| Compound | Space group | Functional | Electron density of states mass [m_e] | Effective density of conduction states at 300 K [per cm³] | Distance to the next conduction band [eV] | Hole mass [m_e] | Hole density of states mass [m_e] | Effective density of valence states at 300 K [per cm³] |
|---|---|---|---|---|---|---|---|---|
| Cl4PbRa | P4/mmm, No. 123 | r2SCAN+rVV10 | 0.50 | 8.9e+18 | 1.65 | 1.6 | 2.5 | 1e+20 |